Simulation summary

C15 YIr2, neutral Y vacancy, 24-atom supercell by GGA-PBE (remark: doubtful: the average over energy may be far from the value at the Fermi level itself, and can even change the other way) -> average DOS within approximately ±0.4 eV of the Fermi level 0.765 states/eV per atom
ordered MgCl1.5Br0.5 (P-6m2), (11-20) facet, 4.3 Å thick film by GGA-PBEsol -> E_surf 0.1 J m⁻²
FeB-type hafnium monosilicide, (001) facet, 7.8 Å thick film by GGA-PBEsol -> E_surf 2.6 J m⁻²
ordered ZnS0.5Se0.5 (P3m1), (11-20) facet, 9.9 Å thick film by GGA-PBE -> conduction band minimum below the vacuum level 3.8 eV